r²SCAN predicts that Pt₂Si in I4/mmm, no. 139 (shear plane (011), shear direction [111̄], remaining stresses zero) (remark: this method missed its lab check; the crystal gives way abruptly) has an ideal shear strength (first peak of the true stress) of 3.54 GPa.
r²SCAN predicts that Co in P63/mmc (in shear on (10-10) along [-12-10], other stresses relaxed) (remark: the same calculation in PBEsol missed its lab check; the functionals may not fail in the same way; this functional wrongly puts hcp cobalt above fcc, which may make its peak early) has an ideal shear strength (first peak of the true stress) of 2.24 GPa.